DFT results

Formula & System & Theory & Remark & Apparent barrier (transition state vs. separated reactants) [eV] & Activation energy E$_a$ referenced to the adsorbed state [eV] & ΔE$_{rxn}$ (separated reactants → adsorbed products) [eV] \\
\hline
α-cristobalite SiO2(101) with 4.9 single silanols per nm² & reaction O-[C3H9Si]* + MoO2Cl2 → O-MoOCl2(O[C3H9Si])* at a full inhibitor layer of (dimethylamino)trimethylsilane (bound by SiMe3(NMe2) + H* → SiC3H9* + C2H7N; 2.5 per nm²), less one molecule per cell,, 1.63 nm² cell & rev-vdW-DF2//r2SCAN+rVV10 & not checked against measurements & 1.60 & 2.19 & -0.38 \\